First-principles data

am-InGaZnO4, Zn atom (with a share of the trapped electrons; neighbours O at 2.01 and 2.12 Å; nearest metal Zn at 2.44 Å; 1.78 Å from the defect) at an O vacancy (charge 0; the missing O was bonded to 1 Ga and 2 Zn; nearest metals Zn at 1.8 Å, Zn at 2.4 Å, Ga at 3.5 Å, Zn at 3.6 Å and Zn at 3.6 Å) by LAK on r2SCAN geometries (remark: such values missed their lab check; a learned potential made the glass; it may ionize in a larger cell; includes a lasting rearrangement of the glass) => C_Q(⁶⁷Zn) 36.1 MHz, EFG asymmetry parameter η 0.69